When gaseous Hf(CF3)Cl3⁻ (doublet, anion of: trichloro(trifluoromethyl)hafnium) is calculated with ωB97X-D3(BJ), the zero-point energy is 0.417 eV, the lowest normal-mode frequency (harmonic) is 34 cm^-1 and the highest harmonic vibrational frequency is 1160 cm^-1.

We ran r²SCAN on an O atom (bonded to 3 In and 1 Ga; 3.53 Å from the defect) at an O vacancy (charge +2; the missing O was bonded to 3 In and 1 Ga; nearest metals Ga at 1.6 Å, In at 2.1 Å, In at 2.5 Å, In at 2.8 Å and In at 3.3 Å) in amorphous In-Ga-Zn-O (In:Ga:Zn = 4:1:1) (remark: such values missed their lab check; a learned potential made the glass; the sign means little, as η is near 1) and found that its electric quadrupole coupling constant C_Q of the O-17 nucleus is 1.50 MHz and its asymmetry parameter η of the electric field gradient tensor is 0.96.